First-principles data

Q: What does rev-vdW-DF2//r2SCAN+rVV10 give for the reaction O-H* + HfCpCl3 → O-Hf(C5H5)Cl2* + HCl (HfCpCl3 = trichloro(cyclopentadienyl)hafnium) at a full inhibitor layer of bis(dimethylamino)dimethylsilane (bound by SiMe2(NMe2)2 + H* → SiC4H12N* + C2H7N; 1.7 per nm²), less one molecule per cell, on amorphous HfO2 with 6.7 OH per nm² (1.19 nm² cell) (remark: not checked against measurements; from a constrained structure, not a true saddle; one patch of a glass that a learned potential made)?
A: The transition-state energy relative to the separated reactants is -0.56 eV, the barrier height measured from the adsorbed state is 0.41 eV and the change in transition-state energy on inhibition, inhibited minus uninhibited, most favourable site on each surface is 0.39 eV.

Q: What does ωB97M-V/C-PCM//B3LYP-D4 with no outer waters and a literature proton hydration energy give for H⁺ release from aqueous [Ni(C2H7O7P2)(H2O)5]⁺ with elimination of H2O to form dissolved [Ni(C2H6O7P2)(H2O)4] (ligand, in any protonation state: 1-hydroxyethane-1,1-diphosphonate) (remark: the same calculation in ωB97M-V/SMD missed its lab check)?
A: The acid dissociation exponent at 25 °C is -7.9.

Q: What does r2SCAN give for Al substituting for Si in 3C-SiC (#216)?
A: The net atomic charge of Al from Bader analysis, defect charge state -1 is 2.40 e.

Task: estimate the r2SCAN ΔSCF on r2SCAN+rVV10 geometries result for an I atom (no bond to the surface; accepting 3 H bonds from O) of reacted SiI4 (split into I3Si (on O) and I (with no bond to the surface)) on amorphous Al2O3 bearing 7.2 OH groups per square nanometer (adsorbate coverage of 0.90 per nm²) (remark: its lab check passed, but had no case like this; one small patch, and a learned potential made the glass; the surface is metastable, as it has a lower form; other products may be lower).
Answer: iodine 3d5/2 ionisation energy referred to the adsorbate-free surface's vacuum level after calibration against a single measured line 623.63 eV

Task: estimate the HSE06 on r2SCAN geometries result for a Ga atom (bonded to 4 O; 3.72 Å from the defect) at an O vacancy holding one H (charge -1; as H on metal; the missing O was bonded to 1 In and 2 Zn; nearest metals Zn at 1.9 Å, Zn at 2.3 Å, Zn at 2.9 Å, In at 2.9 Å and Zn at 3.3 Å) in amorphous In-Ga-Zn oxide (In:Ga:Zn = 1:1:2) (remark: such values missed their lab check; a learned potential made the glass; it may ionize in a larger cell; metals trap two of the electrons, and in HSE06 such forms are almost never as stable as charge +1; includes a lasting rearrangement of the glass).
Answer: ⁷¹Ga C_Q 16.0 MHz

Q: What does r2SCAN give for an O atom (bonded to 3 Zn; 3.07 Å from the defect) at interstitial H (charge -1; as a hydroxyl; nearest metals Zn at 2.5 Å, Zn at 2.5 Å, Zn at 2.7 Å, In at 2.9 Å and Zn at 3.1 Å) in amorphous In-Zn oxide (In:Zn = 1:2) (remark: such values missed their lab check; a learned potential made the glass; it may ionize in a larger cell; metals trap two of the electrons, and in HSE06 such forms are almost never as stable as charge +1; includes a lasting rearrangement of the glass)?
A: The NQCC C_Q for ¹⁷O is 4.19 MHz and the ηQ is 0.36.

Task: estimate the PBEsol result for the tantalum nitride TaN (#189) (crystal structure from r2SCAN).
Answer: vF (Fermi-surface average) 7.37 ×10⁵ m/s

Q: What does ωB97M-V//ωB97X-D3(BJ) give for the gas-phase ion-pair formation e⁻ + AsH3 → AsH2⁺ + H⁻ + e⁻ (remark: not checked against measurements)?
A: The thermochemical threshold Eth(0 K) is 11.64 eV.

Q: What does r2SCAN+rVV10 give for the reaction SiCl2(g) + H* → SiHCl2* (insertion in a surface bond) at a surface Si atom on hydrogen-terminated Si(001)-2×1 surface, in-plane strain +3.0% (positive = tensile) (2.51 nm² surface cell)?
A: The Si–Si distance for the bond formed in the reaction, in the product is 2.35 Å and the new Si-H bond length in the product is 1.48 Å.

Q: What does rev-vdW-DF2 give for C6H6 adsorbed on W(110)?
A: The ΔZPVE on adsorption is -0.1 eV, the net charge of the adsorbed species by Bader analysis is -0.97 e, the work function change upon adsorption at one adsorbate per 1.14 nm² is -0.75 eV and the upper end of the adsorbate's harmonic vibrational spectrum is 3076 cm-1.

Task: estimate the ωB97M-V//ωB97X-D3(BJ) result for the gas-phase dissociation Zn(OH)(dmap)⁺ (rearranged) → Zn(OH) + dmap⁺ (rearranged) (dmap: 1-dimethylamino-2-propoxo) (remark: not checked against measurements).
Answer: dissociation energy at 0 K 1.04 eV

Task: estimate the PBEsol ΔSCF on r2SCAN+rVV10 geometries result for a surface Mo atom (bonded to 10 Mo, and to Si of the adsorbate; 0.1 Å above the adsorbate-free surface's top heavy atom) beside reacted SiMe3(NMe2) (split into C4H12NSi (on Mo) and CH3 (on Mo)) on clean Mo(110) surface (adsorbate coverage of 0.89 per nm²) (remark: its lab check passed, but had no case like this; other products may be lower).
Answer: Mo 3d5/2 core-level binding energy relative to EF (calibrated against one experimental peak) 227.79 eV and XPS chemical shift of Mo 3d5/2 from the substrate component -0.11 eV

Task: estimate the r2SCAN result for Σ3 (11-1)/(-1-15)[1-10] ATGB in fcc Ag (remark: a lower structure may exist; may depend on the cell's size; the boundary is a wide layer).
Answer: r_max of interstitial sites (site centre to nearest nucleus) 2.17 Å

Task: estimate the HSE06 ΔSCF on r2SCAN geometries result for Sb substituting for Si in sinoite (Si2N2O) (charge +1, atom: O with 1 Si at 1.66 Å and 1 Sb at 1.87 Å, 1.9 Å from the defect) (remark: such values missed their lab check).
Answer: O 1s core-electron binding energy shift (ΔCEBE) relative to the pristine lattice 0.97 eV

Q: What does r2SCAN-D4//ωB97X-D3(BJ) give for the gas-phase dissociative ionization e⁻ + TiCl(OMe)2 → Ti(OMe)2⁺ + Cl + 2 e⁻ (remark: not checked against measurements)?
A: The thermochemical threshold Eth(0 K) is 11.36 eV.

Q: What does ωB97M-V//ωB97X-D3(BJ) give for the gas-phase dissociative electron attachment e⁻ + BeMe2 → BeMe + CH3⁻ (remark: not checked against measurements)?
A: The thermochemical threshold Eth(0 K) is 4.09 eV.